{"formula": "Sc5Zr4N10", "sg": "C2/m", "xc": "DFT (r2SCAN)", "bulk modulus [GPa]": 216}